Computed values

We ran r2SCAN+rVV10 on GeH4 adsorbate on Si(111) with a complete Si–Cl termination layer (non-dissociative adsorption, θ = 0.87 nm⁻²) and found that its deformation energy of the surface is 0.00 eV, its deformation energy of the adsorbate is 0.00 eV, its interaction energy of the deformed adsorbate and surface is -0.14 eV, its nonlocal dispersion term of the adsorption energy is -0.10 eV, its zero-point energy change on adsorption is 0.02 eV and its highest harmonic wavenumber of the adsorbate is 2171 cm-1.
When SiMe4 adsorbed on hydroxylated monoclinic HfO2(001), with 7.6 bridging OH per nm² (non-dissociative adsorption, θ = 0.95 nm⁻²) is calculated with r2SCAN+rVV10, the deformation energy of the surface is 0.02 eV, the deformation energy of the adsorbate is 0.01 eV, the interaction energy of the deformed adsorbate and surface is -0.56 eV and the nonlocal dispersion term of the adsorption energy is -0.34 eV.
When NH2 on 1 ML H-capped 4H-SiC(000-1) (one H atop each top C) (non-dissociative adsorption, θ = 1.02 nm⁻²) is calculated with r2SCAN+rVV10 (remark: at best metastable, as a reacted form is lower in r2SCAN+rVV10; a bond of the surface opens), the deformation energy of the surface is 4.05 eV, the deformation energy of the adsorbate is 0.02 eV, the interaction energy of the deformed adsorbate and surface is -4.59 eV, the nonlocal dispersion term of the adsorption energy is -0.07 eV, the zero-point energy change on adsorption is 0.19 eV and the highest harmonic wavenumber of the adsorbate is 3586 cm-1.
When ZrCl4/NiO(100), clean surface (non-dissociative adsorption, θ = 0.73 nm⁻²) is calculated with r2SCAN+rVV10 (remark: no Hubbard U), the deformation energy of the surface is 0.80 eV, the deformation energy of the adsorbate is 2.36 eV, the interaction energy of the deformed adsorbate and surface is -6.10 eV, the nonlocal dispersion term of the adsorption energy is -0.69 eV, the zero-point energy change on adsorption is 0.04 eV and the highest harmonic wavenumber of the adsorbate is 637 cm-1.
We ran r2SCAN+rVV10 on GaMe3 adsorbed on chlorinated α-Al2O3(0001), with 5.1 terminal Cl and 5.1 bridging OH per nm² (non-dissociative adsorption, θ = 0.73 nm⁻²) and found that its deformation energy of the surface is 0.33 eV, its deformation energy of the adsorbate is 0.09 eV, its interaction energy of the deformed adsorbate and surface is -0.88 eV and its nonlocal dispersion term of the adsorption energy is -0.37 eV.
We ran r2SCAN+rVV10 on AlEt3 adsorbed on bare bixbyite In2O3(111) (non-dissociative adsorption, θ = 0.56 nm⁻²) (remark: at best metastable, as a reacted form is lower in r2SCAN+rVV10) and found that its deformation energy of the surface is 0.40 eV, its deformation energy of the adsorbate is 1.05 eV, its interaction energy of the deformed adsorbate and surface is -4.06 eV and its nonlocal dispersion term of the adsorption energy is -0.66 eV.
When acetylacetone (enol) adsorbed on bare tetragonal W2N(001), of the β-Mo2N type (non-dissociative adsorption, θ = 0.68 nm⁻²) is calculated with r2SCAN+rVV10 (remark: the surface is metastable, as it has a lower form), the deformation energy of the surface is 0.64 eV, the deformation energy of the adsorbate is 3.53 eV, the interaction energy of the deformed adsorbate and surface is -8.08 eV and the nonlocal dispersion term of the adsorption energy is -0.73 eV.
We ran r2SCAN+rVV10 on graphite(0001) with adsorbed ZrCl4 (non-dissociative adsorption, θ = 0.77 nm⁻²) and found that its deformation energy of the surface is 0.00 eV, its deformation energy of the adsorbate is 0.01 eV, its interaction energy of the deformed adsorbate and surface is -0.50 eV, its nonlocal dispersion term of the adsorption energy is -0.37 eV, its zero-point energy change on adsorption is 0.01 eV and its highest harmonic wavenumber of the adsorbate is 422 cm-1.